Computed values

1. 16-formula-unit anatase TiO$_{2}$ cell containing 1 In_Ti and 1 F_O, lowest-energy config. found, stress = 0, s.g. Pmm2, ideal-anatase axes a ≤ b: DFT (PBEsol) (remark: not checked against measurements; the cell is polar, so this may be a frozen ferroelectric's response; includes local shifts around the defects) P$_{ion}$ (formal charges) 2.0 μC cm⁻²
2. Hf$_{0.75}$Zr$_{0.25}$O$_{2}$ in the tetragonal P42/nmc phase with 3.12% silicon substitution on the cation sublattice, zero external stress, random alloy modelled by one Hf$_{23}$Zr$_{8}$SiO$_{64}$ SQS: r²SCAN+rVV10 (remark: this method missed its lab check; the tetragonal cell is distorted, and is tetragonal only on average) energy referenced to the polar Pca21 structure 11.2 meV per formula unit
3. H interstitial near the amorphous SiO$_{2}$/monolayer MoS$_{2}$ interface, site 0.4 Å deep in the MoS$_{2}$ monolayer from interface 2, bound to 1 O (charge +1) or to 1 S (charge -1): HSE06+D3(BJ) (remark: one site in one model) total spin moment in charge state -1 0.00 μB, minimum bond length at the H atom (H–S bond), charge state -1 1.394 angstrom, q$_{IAO}$(H), charge state -1 0.02 e
4. reactant complex of the gas-phase reaction Mo(MeCp)(CO)(NO) + Si(OH)(CH3)(OSiH3)2 → MoH(OSi(CH3)(OSiH3)2)(MeCp)(CO)(NO), singlet; second reactant: a molecular model of a silanol beside a methyl; surface modeled: a low-k organosilicate: PW6B95-D3(BJ)//ωB97X-D3(BJ) (remark: not checked against measurements) enthalpy change from the free reactants at 298 K -168.7 kJ mol⁻¹
5. dmbd (2,3-dimethylbutadiene) H-loss step Ru(dmbd)(CO)$_{3}$* → Ru(CH$_{3}$C(CH)C(CH$_{2}$)CH$_{3}$)(CO)$_{3}$* + H* on Ru(0001) precovered with 7.5 CO per nm², 1.59 nm² cell, dmbd: 2,3-dimethylbutadiene: harmonic transition-state theory on rev-vdW-DF2 (remark: this method missed its lab check on clean surfaces' barriers; the barrier may be too high, as the path starts above the reactants' lowest state; only an estimate, as no saddle converged; may be too fast, as any rise to the separated fragments isn't counted) log10 of the rate constant of the forward reaction in s⁻¹ at 200 °C 5.1, log10 of the rate constant of the forward reaction in s⁻¹ at 300 °C 6.6, log10 of the rate constant of the forward reaction in s⁻¹ at 400 °C 7.7, log₁₀ of the reaction probability per gas-surface collision at 300 °C, without blocking by the layer 0.0
6. α-cristobalite SiO$_{2}$(101) with a single-silanol density of 4.9 nm⁻², reaction O-InEt2* + H2O → O-InEt(OH)* + C2H6 (co-reactant's ligand exchange; following O-H* + InEt3 → O-InEt2* + C2H6; the grafted In is bonded to one O and one OH of the surface), calculated in a cell of 1.63 square nanometers: transition-state theory on RPBE//r²SCAN+rVV10 (remark: r2SCAN+rVV10 missed its lab check on barriers) log_10 r for barrier crossing from the gas phase (r in s⁻¹ per unoccupied site, p = 1 Torr, T = 100 °C) -6.2, log_10 r for barrier crossing from the gas phase (r in s⁻¹ per unoccupied site, p = 1 Torr, T = 200 °C) -4.4, log_10 r for barrier crossing from the gas phase (r in s⁻¹ per unoccupied site, p = 1 Torr, T = 300 °C) -3.3, log_10 r for barrier crossing from the gas phase (r in s⁻¹ per unoccupied site, p = 1 Torr, T = 400 °C) -2.5, log10(k$_{f}$/s⁻¹) at 100 °C starting from the adsorbed pre-reaction complex -1.4, log10(k$_{f}$/s⁻¹) at 200 °C starting from the adsorbed pre-reaction complex 1.4
7. amorphous 3:2:1 indium-gallium-zinc oxide, O atom (bonded to 2 In and 1 Ga; to 3 In and 1 Ga without the defect; 3.83 Å from the defect) at an O vacancy holding one H (charge -1; as H on metal; the missing O was bonded to 2 In and 2 Ga; nearest metals Ga at 1.6 Å, Ga at 1.7 Å, In at 2.5 Å, In at 2.9 Å and In at 3.5 Å): r2SCAN meta-GGA (remark: not checked against measurements; a learned potential made the glass; metals trap two of the electrons, and in HSE06 such forms are almost never as stable as charge +1; includes a lasting rearrangement of the glass; without the cell's charged background, about 0.2 eV higher per unit of positive charge; with the core hole its sign may differ) initial-state oxygen 1s core-electron binding energy minus its mean value in the film without defects -0.17 eV, O 1s binding energy shift in the initial-state approximation, relative to the same atom without the defect -0.32 eV
8. loss of one H atom from adsorbed CH$_{3}$OH to the Rh(211) surface, leaving CH$_{2}$OH* and H*, at a CH$_{2}$CHCH$_{2}$ precoverage of 2.8 per nm², 1.07 nm² of surface per periodic cell: RPBE//rev-vdW-DF2 (remark: any barrier to entering the layer is left out) apparent activation energy relative to the gas-phase reactant 1.16 eV